DFT results

crystal	space group	functional	volume [Å³/atom]
Cu2PbTiO4	I-4m2, tetragonal	PBE	13.2
Rb3NbO8	I-42m, tetragonal	PBE	17.8